First-principles data

Si(OEt)4 adsorbed on bare hexagonal La2O3(0001) (coverage 0.83 per nm², intact) was studied in r2SCAN+rVV10, where its shortest bond from adsorbate O to surface La equals 2.54 Å, its shortest bond from adsorbate Si to surface O equals 1.74 Å, its largest change in Si-O bond length on adsorption equals 0.109 Å and its largest change in C-O bond length on adsorption equals -0.017 Å.